{"formula": "Pt(111) on GeO2(101) (rutile structure)", "xc": "r²SCAN+rVV10", "remark": "this method failed a lab check: a work of adhesion's change between two substrates", "work of separation [J/m²]": 1.42, "work of adhesion (at most twice the metal's surface energy) [J/m²]": 1.42, "contact angle [degrees]": 109}
{"formula": "P42/mnm IrO2(110) on I4/mmm Ba2SnO4(001)", "xc": "r²SCAN+rVV10", "remark": "this method failed a lab check: work of separation", "work of separation [J/m²]": 1.29}
{"formula": "cubic TiW(111) [bcc (111)]/cubic Na₂Te(111) interface", "xc": "r²SCAN+rVV10", "remark": "this method failed a lab check: work of separation", "work of separation [J/m²]": 0.78}
{"formula": "trigonal SrMg₂Bi₂(10-11)/hexagonal BN(0001) interface", "xc": "r²SCAN+rVV10", "work of separation [J/m²]": 0.28, "shortest distance across [Å]": 3.37, "interface dipole [eV]": 0.39}
{"formula": "rhombohedral Sb₂TeSe₂(0001)/rhombohedral NaErS₂(0001) interface", "xc": "r²SCAN+rVV10", "work of separation [J/m²]": 0.35, "shortest distance across [Å]": 3.30}
{"formula": "Pd(001)/SrHfO₃(001)", "xc": "r²SCAN+rVV10", "remark": "this method failed a lab check: a work of adhesion's change between two substrates", "work of separation [J/m²]": 1.50, "work of adhesion (at most twice the metal's surface energy) [J/m²]": 1.50, "contact angle [degrees]": 106}
{"formula": "Cmcm Ta3N5(001) on F-43m AlSb(110)", "xc": "r²SCAN+rVV10", "work of separation [J/m²]": 0.87, "shortest distance across [Å]": 1.89, "interface dipole [eV]": -1.30}
{"formula": "tetragonal HfO₂(100)/cubic K₂Pt(111) interface", "xc": "r²SCAN+rVV10", "work of separation [J/m²]": 0.97, "shortest distance across [Å]": 2.49, "interface dipole [eV]": 1.91}
{"formula": "orthorhombic Na₂S₅(011)/tetragonal Si₃Ge(110) [diamond structure (100)] interface", "xc": "r²SCAN+rVV10", "work of separation [J/m²]": 1.45, "shortest distance across [Å]": 2.04, "interface dipole [eV]": -0.76}
{"formula": "P213 PdGa(100) on Fm-3m ErSb(100)", "xc": "r²SCAN+rVV10", "work of separation [J/m²]": 1.36, "shortest distance across [Å]": 2.73, "contact potential [eV]": 0.36}
{"formula": "Ag(001) on TiO2-ended SrTiO3(001) (cubic perovskite structure)", "xc": "r²SCAN+rVV10", "remark": "this method failed a lab check: a work of adhesion's change between two substrates", "work of separation [J/m²]": 0.91, "work of adhesion (at most twice the metal's surface energy) [J/m²]": 0.91, "contact angle [degrees]": 108}
{"formula": "P-3m1 La2O2S(0001) on Fm-3m PbS(111)", "xc": "r²SCAN+rVV10", "work of separation [J/m²]": 0.49, "shortest distance across [Å]": 3.02, "interface dipole [eV]": -0.04}
{"formula": "hexagonal MnAs(10-10)/orthorhombic Ta₃S₂(010) interface", "xc": "r²SCAN+rVV10", "work of separation [J/m²]": 0.50, "shortest distance across [Å]": 2.45, "contact potential [eV]": -0.04}
{"formula": "monoclinic NiPS₃(001)/monoclinic Nb₂O₅(100) interface", "xc": "r²SCAN+rVV10", "work of separation [J/m²]": 0.38, "shortest distance across [Å]": 3.04, "interface dipole [eV]": -0.23}
{"formula": "orthorhombic InGaN₂(110) [wurtzite (10-10)]/tetragonal La₂Pd₂O₅(100) interface", "xc": "r²SCAN+rVV10", "work of separation [J/m²]": 1.81, "shortest distance across [Å]": 1.85, "interface dipole [eV]": 1.14}
{"formula": "Fm-3m HfN(100) on R-3m CuInO2(01-12)", "xc": "r²SCAN+rVV10", "remark": "this method failed a lab check: work of separation", "work of separation [J/m²]": 2.14}
{"formula": "Cr(110)/Nb₂O₅(110)", "xc": "r²SCAN+rVV10", "remark": "this method failed a lab check: a work of adhesion's change between two substrates", "work of separation [J/m²]": 2.20, "work of adhesion (at most twice the metal's surface energy) [J/m²]": 2.20, "contact angle [degrees]": 107}
{"formula": "hexagonal BaNiO₃(10-10)/rhombohedral Sr₃P₂O₈(0001) interface", "xc": "r²SCAN+rVV10", "work of separation [J/m²]": 0.83, "shortest distance across [Å]": 2.65, "interface dipole [eV]": -0.45}
{"formula": "R-3m PdCoO2(01-12) on P212121 BaGeO3(001)", "xc": "r²SCAN+rVV10", "remark": "this method failed a lab check: work of separation", "work of separation [J/m²]": 0.84}
{"formula": "RuAl(110)/B-terminated MoB₂(0001)", "xc": "r²SCAN+rVV10", "work of separation [J/m²]": 4.16, "work of adhesion (at most twice the metal's surface energy) [J/m²]": 4.16, "contact angle [degrees]": 57, "spacing [Å]": 1.81}
{"formula": "cubic AlSb(110)/orthorhombic LaRhO₃(100) interface", "xc": "r²SCAN+rVV10", "work of separation [J/m²]": 2.08, "shortest distance across [Å]": 1.75, "interface dipole [eV]": 0.24}
{"formula": "cubic LiTl(110)/rhombohedral MoB₂(10-14) interface", "xc": "r²SCAN+rVV10", "work of separation [J/m²]": 1.89, "shortest distance across [Å]": 2.21, "contact potential [eV]": -1.22}
{"formula": "Sn(100)/YB₆(111)", "xc": "r²SCAN+rVV10", "work of separation [J/m²]": 0.95, "work of adhesion (at most twice the metal's surface energy) [J/m²]": 0.95, "contact angle [degrees]": 53, "spacing [Å]": 2.26}
{"formula": "I4/mmm Mn2Au(001) on R-3m AgScO2(01-12)", "xc": "r²SCAN+rVV10", "remark": "this method failed a lab check: work of separation", "work of separation [J/m²]": 2.01}